DFT results

## rhombohedral Au2InSr (R-3m), indium-site lead (PbIn), 1 of 8 replaced
r2SCAN-L results
N(E) within ~0.4 eV of E_F: 0.468 states/eV per atom

## trigonal MoSeTe3Zr (P3m1)
LDA results
N(E) within ~0.4 eV of E_F: 0.388 states/eV per atom